Calculations on one impact of a neutral 75 eV Ar atom on Cl-terminated Si(100)-(2×1) (one Cl per dimer atom) (incidence angle 0° from the normal, aiming point displaced 0.1 Å from the centre of the widest gap between the outermost atoms, closest approach of the incident line 1.90 Å to Si 1.2 Å down and 0.15 Å to Si 2.5 Å down from the top, substrate temperature 0 K, at the moment of largest force on the projectile) with RPBE on r2SCAN geometries (remark: not checked against measurements; one trajectory, not a mean) yield a potential energy (relative to the slab at rest and the projectile far away) of 35.39 eV.